{"compound": "hexagonal IrRhCu6", "space_group": "P-6m2", "system": "(0001) biaxial strain, ε = +2.4%", "method": "PET-OMat-S (machine-learned potential)", "mean in-plane stress, positive in tension [GPa]": 6.119}
{"compound": "orthorhombic In2NAs", "space_group": "Pmn21", "system": "(001) in-plane biaxial strain of +3.6%, no out-of-plane cell relaxation", "method": "PW91", "mean in-plane stress, positive in tension [GPa]": 5.116}
{"compound": "monoclinic Ge7Si5", "space_group": "Cm", "system": "(001) in-plane biaxial strain of -3.6%, no out-of-plane cell relaxation", "method": "DFT-PBEsol", "mean in-plane stress, positive in tension [GPa]": -8.280}
{"compound": "Sn2GeTe3", "space_group": "P-3m1", "system": "+2% biaxial strain in the (11-20) plane", "method": "DFT-PBE", "mean in-plane stress, positive in tension [GPa]": 1.675}
{"compound": "orthorhombic AuHgPb8", "space_group": "C222", "system": "(010) biaxial strain, ε = +1.5%", "method": "DFT-PBE", "mean in-plane stress, positive in tension [GPa]": 0.678}
{"compound": "cubic CuNi4GaSe8", "space_group": "F-43m", "system": "(110) biaxial strain, ε = -1.5%", "method": "DFT-PBEsol", "remark": "doubtful", "mean in-plane stress, positive in tension [GPa]": -2.145}
{"compound": "rhombohedral Si5Ge2Sn3", "space_group": "R3m", "system": "(0001) biaxial strain, ε = -3%", "method": "DFT-PBEsol", "mean in-plane stress, positive in tension [GPa]": -3.581}
{"compound": "TiWTe8", "space_group": "P422", "system": "+2.4% biaxial strain in the (001) plane", "method": "DFT-PBEsol", "mean in-plane stress, positive in tension [GPa]": 2.088}
{"compound": "willemite-II Si3N4", "system": "(111) in-plane biaxial strain of +1%, no out-of-plane cell relaxation", "method": "DFT-PBE", "mean in-plane stress, positive in tension [GPa]": 6.184}
{"compound": "cubic ZrCu", "space_group": "Pm-3m", "system": "(001) biaxial strain, ε = +0.75%", "method": "DFT-PBE", "remark": "doubtful", "mean in-plane stress, positive in tension [GPa]": 0.240}
{"compound": "tetragonal SrCaCu2O4", "space_group": "P4/mmm", "system": "(001) biaxial strain, ε = +0.5%", "method": "DFT-PBEsol", "remark": "doubtful", "mean in-plane stress, positive in tension [GPa]": 2.260}
{"compound": "tetragonal NaSbO2", "space_group": "P4mm", "system": "(110) in-plane biaxial strain of +2%, no out-of-plane cell relaxation", "method": "DFT-PBEsol", "remark": "doubtful", "mean in-plane stress, positive in tension [GPa]": 2.386}